First-principles data

## K2MgP2S6 (space group P21/c)
r2SCAN+rVV10 results
bulk elastic modulus: 20 GPa

## NaIn2AlF6 (space group Fm-3m, No. 225)
DFT-r2SCAN results
bulk elastic modulus: 52 GPa

## Mg4Ta6Mo6In2C9 (space group C2/m, No. 12)
DFT-r2SCAN results
bulk elastic modulus: 161 GPa

## ScMoGe (space group Pnma, No. 62)
DFT-r2SCAN results
bulk elastic modulus: 143 GPa

## TiNbAl2 (space group Amm2)
DFT-r2SCAN results
bulk elastic modulus: 140 GPa

## CH3NH3TlGe2Cl6 (space group P1, No. 1)
r2SCAN+rVV10 results
bulk elastic modulus: 14 GPa

## BaAlAsO (space group Cmcm, No. 63)
DFT-r2SCAN results
bulk elastic modulus: 59 GPa

## CaTe2O7 (space group Imma, No. 74)
DFT-r2SCAN results
bulk elastic modulus: 108 GPa

## K3Co2TaN4 (space group P-1, No. 2)
DFT-r2SCAN results
bulk elastic modulus: 41 GPa

## (H3O)HgF3 (space group R-3, No. 148)
r2SCAN+rVV10 results
bulk elastic modulus: 43 GPa

## Mg2CdF6 (space group Pbcn, No. 60)
r2SCAN+rVV10 results
bulk elastic modulus: 75 GPa

## AuIn31P31I (space group R3m)
r2SCAN+rVV10 results
bulk elastic modulus: 69 GPa

## Na6Mg3Si4Se12 (space group P2, No. 3)
r2SCAN+rVV10 results
bulk elastic modulus: 37 GPa

## ZrNF (space group P2_1/c, No. 14)
r2SCAN+rVV10 results
bulk elastic modulus: 169 GPa

## Ge31TcTe32 (space group R3m, No. 160)
r2SCAN+rVV10 results
bulk elastic modulus: 38 GPa

## V2O3 (space group C2/c)
r2SCAN+U results
bulk elastic modulus: 216 GPa
experiment: V2O3 (R-3c): bulk modulus 173.5 GPa